Formula & Case & Functional & Remark & Isotropic ¹³C hyperfine coupling constant [MHz] & Dipolar ¹³C hyperfine coupling constant T (A∥ = a_iso + 2T) [MHz] & Integrated spin magnetization in the atom's Voronoi volume [electrons] \\
\hline
zinc-blende silicon carbide & Si_{i}, 3C polytype, charge +1, spin 1/2, about Cs symmetry, nucleus: C with 4 Si at 1.75 to 1.93 Å, 1.75 Å from the atom with the most spin & DD-PBE0 on HSE06 geometries & this charge is never the stable one; the state is in doubt & 13.9 & 2.72 & 0.026 \\